GaN, substitutional P on the N site adjacent to substitutional Li on the Ga site, charge -1, spin 1/2, about C3v symmetry, nucleus: P with 3 Ga at 2.24 Å and 1 Li at 2.37 Å, part of the defect and with the most spin
functional: DFT-HSE06
remark: the isotropic part lacks core polarization
principal ³¹P hyperfine value (smallest in size): 382 MHz
principal ³¹P hyperfine value (middle in size): 382 MHz
principal ³¹P hyperfine value (largest in size): 983 MHz

GaP, substitutional Si on the Ga site adjacent to substitutional O on the P site, charge +1, spin 1/2, about Cs symmetry, nucleus: P with 4 Ga at 2.33 to 2.37 Å, 2.33 Å from the atom with the most spin, mean of 2 alike
functional: DFT-HSE06
remark: this charge is never the stable one; the isotropic part lacks core polarization
principal ³¹P hyperfine value (smallest in size): 36.6 MHz
principal ³¹P hyperfine value (middle in size): 39.2 MHz
principal ³¹P hyperfine value (largest in size): 69.2 MHz

zinc-blende InP (F-43m), N on P's site next to P on In's site, charge +1, spin 1/2, about C3v symmetry, nucleus: P with 1 P at 2.26 Å and 3 In at 2.61 to 2.65 Å, 4.57 Å from the atom with the most spin, mean of 3 alike
functional: DFT-HSE06
remark: this charge is never the stable one; the isotropic part lacks core polarization
principal ³¹P hyperfine value (smallest in size): 0.90 MHz
principal ³¹P hyperfine value (middle in size): 2.42 MHz
principal ³¹P hyperfine value (largest in size): 12.5 MHz